Task: estimate the vdW-DF2 result for (CH3)3SiCl adsorbed on bare Nb(110) (associative (non-dissociative) adsorption at 0.81 nm⁻²) (remark: at best metastable, as a reacted form is lower in r2SCAN+rVV10).
Answer: shortest Cl-Nb bond length between adsorbate and surface 2.94 Å